Calculated properties

Task: estimate the transition-state theory on rev-vdW-DF2//r²SCAN+rVV10 result for the reaction O-H* + MoO2Cl2 → O-MoO2Cl* + HCl at a full inhibitor layer of (dimethylamino)trimethylsilane (bound by SiMe3(NMe2) + H* → SiC3H9* + C2H7N; 3.1 per nm²), less one molecule per cell, on hydroxylated monoclinic HfO2(-111) surface with 2.3 terminal and 2.3 bridging OH groups per nm² (1.31 nm² supercell, gas pressure 10 Pa) (remark: not checked against measurements; a lower path may exist; from a constrained structure, not a true saddle; the reference layer relaxed to a lower form; the top may be a constrained point on the way into the layer; with estimated vibrations).
Answer: Arrhenius activation energy of the reaction from the adsorbed state (400 °C) 1.53 eV, log10 of the rate constant of the reaction from the adsorbed state in s⁻¹ (400 °C) 1.3, log10 of the reverse rate constant in s⁻¹ (400 °C) 6.8 and log10 of the reaction probability per collision (400 °C) -5.2

Q: What does transition-state theory on r²SCAN+rVV10 give for Mo(CO)6 adsorbed on a full inhibitor layer of octylphosphonic acid (bound by OctPO3H2 → PC8H18O3* + ½ H2; 5.0 per nm²) on clean (100) surface of TiN (1.78 nm² supercell, gas pressure 10 Pa) (remark: not checked against measurements; with estimated vibrations)?
A: The log10 of the equilibrium fractional coverage by the intact molecule, ignoring reactions (250 °C) is -8.1.